DFT results

Ca-Mn-Ga compound Ca2Mn5Ga3 in No. 139 by r²SCAN => decomposition energy (negative if stable) 3 meV/atom, DOS at the Fermi level 0.45 per eV per atom
Y-Ir-Ga compound YIrGa2 in No. 194 by r²SCAN => decomposition energy (negative if stable) 49 meV/atom
Sr2CaSnSe4 in Cm by r²SCAN => decomposition energy (negative if stable) 13 meV/atom
NaB2F7 in Pnn2 by GGA-PBE => decomposition energy (negative if stable) 5 meV/atom